First-principles data

Hf4NbC5 (I4/m) | r2SCAN+SOC (remark: doubtful: it includes the strain energy of another functional's geometry) | enthalpy of formation: -1.1 eV atom⁻¹
ordered Mg0.6Zn0.4Te (Cm) | PET-OMat-S (machine-learned potential) | enthalpy of formation: -0.7 eV atom⁻¹
BeMg3SeTe3 (Amm2) | r2SCAN | enthalpy of formation: -1.0 eV atom⁻¹
Nb2Mn3Rh (P63/mmc) | PET-OMat-S (machine-learned potential) | enthalpy of formation: -0.3 eV atom⁻¹
CsHgAlP2 (C2/m) | LDA (remark: doubtful: it includes the strain energy of another functional's geometry) | enthalpy of formation: -0.3 eV atom⁻¹
AuAgPd2In (R3m) | MACE-MPA-0 (machine-learned potential) | enthalpy of formation: -0.1 eV atom⁻¹
HfZrCuAuSn4 (Pmm2) | r2SCAN | enthalpy of formation: -0.3 eV atom⁻¹
C24H15PF6O8S8 (P-1) | LDA | enthalpy of formation: -0.6 eV atom⁻¹
LiH3N3C3Se3Cl (R3m) | LDA | enthalpy of formation: -0.2 eV atom⁻¹
NiAuSn (F-43m) | AM05 | enthalpy of formation: 0.1 eV atom⁻¹
titanium(II) oxide (TiO) (P-62m) | r2SCAN | enthalpy of formation: -2.8 eV atom⁻¹ [measured: TiO (phase not stated): formation enthalpy -542.9 kJ/mol (298 K)]
MgMn6Se5Te2 (R3m) | PBEsol | enthalpy of formation: -0.2 eV atom⁻¹
Ni2CuSn (Amm2) | SevenNet-0 (machine-learned potential) | enthalpy of formation: -0.1 eV atom⁻¹
Zr3NbGa2C2 (P-3m1) | r2SCAN | enthalpy of formation: -0.8 eV atom⁻¹
PtMoO4 (P2/c) | LDA (remark: doubtful: it includes the strain energy of another functional's geometry) | enthalpy of formation: -1.6 eV atom⁻¹
Cd4HgSeTe4 (I4mm) | r2SCAN+rVV10 | enthalpy of formation: -0.4 eV atom⁻¹
Au8Zn2Mg (C2/m) | PBEsol | enthalpy of formation: -0.3 eV atom⁻¹
C6H8B2Te4 (P-1) | rVV10 | enthalpy of formation: 0.1 eV atom⁻¹
Y2P (P4/nmm) | SCAN (remark: doubtful: it includes the strain energy of another functional's geometry) | enthalpy of formation: -1.1 eV atom⁻¹
Cu3AlS4 (I-42m) | OFR2 (remark: doubtful: it includes the strain energy of another functional's geometry) | enthalpy of formation: -0.6 eV atom⁻¹
Sc2Co4SnGe (P4/nmm) | PBEsol | enthalpy of formation: -0.5 eV atom⁻¹
MgCd3Se2Te2 (Cmm2) | PBEsol | enthalpy of formation: -0.6 eV atom⁻¹
FeNi2Ga (P4/mmm) | LDA | enthalpy of formation: -0.2 eV atom⁻¹
PtNi3Ge2 (P3m1) | LDA (remark: doubtful: it includes the strain energy of another functional's geometry) | enthalpy of formation: -0.3 eV atom⁻¹
Sr2CuWO6 (C2/m) | mBEEF (remark: doubtful: it includes the strain energy of another functional's geometry) | enthalpy of formation: -2.5 eV atom⁻¹
CrB-type vanadium monoboride (Cmcm) | PET-MAD-S 1.6 (machine-learned potential) | enthalpy of formation: -0.9 eV atom⁻¹ [measured: formation enthalpy -138.49 kJ/mol (298 K)]
MoRu5 (Cmmm) | optB86b-vdW (remark: doubtful: it includes the strain energy of another functional's geometry) | enthalpy of formation: 0.1 eV atom⁻¹
Ni2CuAl4 (R3m) | r2SCAN+rVV10 (remark: doubtful: it includes the strain energy of another functional's geometry) | enthalpy of formation: -0.2 eV atom⁻¹
La6C2BiSb (Fm-3m) | HSE06 | enthalpy of formation: -0.6 eV atom⁻¹
Hf4FeZn (P4/mmm) | MACE-MPA-0 (machine-learned potential) | enthalpy of formation: -0.2 eV atom⁻¹
NbGe2O6 (P-31m) | TPSS (remark: doubtful: a missing or small moment may come from starting with too little spin, or none) | enthalpy of formation: -1.9 eV atom⁻¹
Bi3AsS2Te4 (R3m) | PET-OMat-S+D3(BJ) (machine-learned potential) | enthalpy of formation: -0.2 eV atom⁻¹